Calculated properties

Task: estimate the r²SCAN result for a CoFe₅Ge₆(001) slab (P2/m, monoclinic) (half a plane of FeGe termination above Ge and FeCo).
Answer: work function Φ 4.46 eV

Q: What does r²SCAN give for the (001) surface of LaNiCuSi2 (P4/nmm) (ending in half a plane of La over Si)?
A: The work function Φ is 2.04 eV.

Task: estimate the r²SCAN+rVV10 with HSE06 band edges result for V_{S} in Al₂Ag₂Te₃S (C2, monoclinic).
Answer: (2+/0) thermodynamic transition level above the valence band edge 0.18 eV, (2+/0) thermodynamic transition level below the conduction band edge 1.97 eV, (0/−) thermodynamic transition level above the valence band edge 1.62 eV, (0/−) thermodynamic transition level below the conduction band edge 0.54 eV, (−/2−) thermodynamic transition level above the valence band edge 2.03 eV and (−/2−) thermodynamic transition level below the conduction band edge 0.12 eV

Q: What does r²SCAN+rVV10 give for a GdNaSe₂(0001) slab (R3̄m, rhombohedral) (half a plane of Na termination above Se)?
A: The on-site magnetic moment μ of the outermost Gd atoms is 6.99 μ_B.

Q: What does r²SCAN+U give for a β-iron(II) sulphate(100) slab (half a plane of Fe termination above 3 O, from the bulk band edges)?
A: The ionization potential is 6.14 eV.

Q: What does r²SCAN with HSE06 band edges give for N on O's site in Al3O3N (R-3m)?
A: The emission FWHM at 300 K for electron capture in charge state 0 is 0.69 eV.

Q: What does HSE give for Al_{Sn} in Cu₂CdSnS₄ (copper cadmium tin sulphide) (Pmn2₁, orthorhombic)?
A: The (0/−) thermodynamic transition level above the valence band edge is 0.07 eV and the (0/−) thermodynamic transition level below the conduction band edge is 1.06 eV.

Q: What does PBE0 give for Ca on Hf's site next to Si on Hf's site in monoclinic HfO2 (P21/c) (remark: some electrons of Ca_Hf–Si_Hf(-3) may be the host's own)?
A: The E_bind for (Ca_{Hf}–Si_{Hf})′′′ formed from Ca_{Hf}′′ + Si_{Hf}′ (energy cost of separating the pair) is 0.21 eV.

Q: What does r²SCAN give for a SmSF(100) slab (P4/nmm, tetragonal) (half a plane of SmSF termination above SmSF)?
A: The displacement of surface fluorine atoms away from the middle of the slab is 1.24 Å, the displacement of surface samarium atoms away from the middle of the slab is 0.15 Å and the displacement of surface sulfur atoms away from the middle of the slab is 0.02 Å.

Q: What does r²SCAN give for the (10-11) surface of V5Al2C3 (R-3m) (ending in V over C, Al, V and V)?
A: The work function Φ is 3.68 eV.

Q: What does r²SCAN with HSE06 band edges give for V_{Ge} in Be₂Ge₂AsP₃ (C2, monoclinic) (under the most favorable growth conditions for the defect) (remark: further charges may be stable)?
A: The formation energy with the Fermi level at midgap is 1.90 eV.

Q: What does r²SCAN+U give for CaV4O9 (P4/n)?
A: The magnetic moment per atom is 0.00 μ_B/atom.

Q: What does r²SCAN+rVV10 give for EuIF (P4/nmm, tetragonal)?
A: The magnetic moment per atom is 2.33 μ_B/atom.

Q: What does r²SCAN give for the (001) facet of CaB₄ (calcium tetraboride) (P4/mbm, tetragonal) (half a plane of Ca termination above B)?
A: The work function Φ is 2.87 eV.

Q: What does r²SCAN give for RuCr₂Sr₆O₁₂ (C2/m, monoclinic)?
A: The calculated energy gap for the semiconducting spin direction is 2.41 eV.

Task: estimate the r²SCAN+rVV10 result for a TiGeTe₆(201̄) slab (C2/m, monoclinic) (Te termination above Te and Te, from the bulk band edges).
Answer: ionization potential 4.89 eV

Q: What does r²SCAN give for neutral V_{Ba} in CaBa₂C₆O₆N₆ (R3̄, rhombohedral) (in the barium-rich limit)?
A: The formation energy without structural relaxation is 11.79 eV and the change in total magnetization is 2 μ_B.

Q: What does r²SCAN with HSE06 band edges give for C on O's site in monoclinic ZrO2 (P21/c) (site 4e at 0.05 0.76 0.02)?
A: The number of unpaired electrons per defect of charge +4 is 0.00, the number of unpaired electrons per defect of charge +3 is 1, the number of unpaired electrons per defect of charge +2 is 0.00, the number of unpaired electrons per defect of charge +1 is 1, the number of unpaired electrons per defect of charge -1 is 1 and the number of unpaired electrons per defect of charge -2 is 0.00.

Q: What does r²SCAN with HSE06 band edges give for C_{O} in Ga₂Ba₄O₇ (P2₁/c, monoclinic) (Wyckoff position 2a (0, 0, 0))?
A: The (4+/2+) thermodynamic transition level above the valence band edge is 2.06 eV, the (4+/2+) thermodynamic transition level below the conduction band edge is 2.98 eV, the (2+/+) thermodynamic transition level above the valence band edge is 2.58 eV, the (2+/+) thermodynamic transition level below the conduction band edge is 2.46 eV, the (−/2−) thermodynamic transition level above the valence band edge is 3.80 eV and the (−/2−) thermodynamic transition level below the conduction band edge is 1.25 eV.

Task: estimate the r²SCAN+rVV10 with HSE06 band edges result for Se_{Cd} in ZnCd₄Se₅ (R3m, rhombohedral) (Wyckoff position 3a (0, 0, 0.4)).
Answer: zero-phonon line (ZPL) for electron capture at q = +1 1.12 eV, lattice relaxation energy for electron capture by the +1 charge state 0.57 eV, average phonon energy ⟨ħω⟩ for electron trapping at a defect of charge +1 19 meV, classical activation energy for non-radiative electron capture by a centre of charge +1 0.14 eV, Eem (radiative e⁻ capture, initial charge +1) 0.56 eV and emission FWHM at 300 K for electron capture in charge state +1 0.41 eV

Task: estimate the HSE result for the (100) surface of HgBeS2 (Pna21) (ending in S over Hg, from the bulk band edges).
Answer: electron affinity (EA) 3.98 eV

Task: estimate the DD-RSH-CAM result for Li on Zn's site in SrZnO2 (Pnma) (remark: further charges may be stable).
Answer: zero-phonon line (ZPL) for electron capture at q = 0 3.78 eV, lattice relaxation energy for electron capture by the 0 charge state 1.37 eV, average phonon energy ⟨ħω⟩ for electron trapping at a defect of charge 0 49 meV, S (Huang–Rhys, lower bound) for e⁻ capture at q = 0 28.1, classical activation energy for non-radiative electron capture by a centre of charge 0 1.07 eV and Eem (radiative e⁻ capture, initial charge 0) 2.42 eV

Q: What does HSE give for the (001) surface of CsAg3Se2 (C2/m) (ending in Cs over Se, from the bulk band edges)?
A: The electron affinity (EA) is 1.82 eV.

Task: estimate the r²SCAN+rVV10 with HSE06 band edges result for interstitial H in AgGaTeSe (Cc) (in the growth that favours it most).
Answer: formation energy E_f of the defect with charge +1 for a Fermi level at the top of the valence band 1.06 eV and formation energy E_f of the defect with charge -1 for a Fermi level at the top of the valence band 2.67 eV

Q: What does r²SCAN+rVV10 with HSE06 band edges give for Pb_{S} in rock-salt lead monosulfide (remark: further charges may be stable)?
A: The number of unpaired electrons per defect of charge +4 is 0.00, the number of unpaired electrons per defect of charge 0 is 2 and the number of unpaired electrons per defect of charge -1 is 1.

Task: estimate the HSE result for Ge on Si's site next to S on O's site in α-quartz SiO2 (P3221) (remark: Ge_Si–S_O(+3) may not be converged; the host may rearrange around Ge_Si–S_O(+3)).
Answer: metastable (3+/2+) thermodynamic transition level above the valence band edge 0.61 eV and metastable (3+/2+) thermodynamic transition level below the conduction band edge 7.17 eV

Task: estimate the r²SCAN result for a Ni₄Ti₃Sb₄(001) slab (I4̄2m, tetragonal) (half a plane of Ni termination above TiSb₂, from the bulk band edges).
Answer: electron affinity (EA) 3.93 eV

Q: What does r²SCAN+rVV10 with HSE06 band edges give for Seᵢ in W₂SeS₃ (Pm, monoclinic) (under the most favorable growth conditions for the defect) (remark: further charges may be stable)?
A: The formation energy E_f of the defect with charge 0 for a Fermi level at the top of the valence band is 3.50 eV.

Q: What does r²SCAN with HSE06 band edges give for Niᵢ in hexagonal perovskite barium nickel trioxide?
A: The zero-phonon line (ZPL) for electron capture at q = +2 is 1.77 eV, the lattice relaxation energy for electron capture by the +2 charge state is 0.94 eV, the Eem (radiative e⁻ capture, initial charge +2) is 0.82 eV and the emission FWHM at 300 K for electron capture in charge state +2 is 0.53 eV.

Task: estimate the r²SCAN result for the random-alloy phase of Sn₁₋ₓSiₓ (x = 0.033) (Fd3̄m, cubic).
Answer: formation energy from the elements 0.02 eV/atom

Q: What does r²SCAN with HSE06 band edges give for Oᵢ in orthorhombic strontium tin oxide (Pnma, orthorhombic) (under the most favorable growth conditions for the defect) (remark: further charges may be stable)?
A: The formation energy with the Fermi level at midgap is 3.02 eV.

Task: estimate the HSE result for Al_{Zn} in cubic zinc telluride (remark: at or just beyond a band edge in HSE06).
Answer: (+/−) thermodynamic transition level above the valence band edge 2.27 eV and (+/−) thermodynamic transition level below the conduction band edge -0.03 eV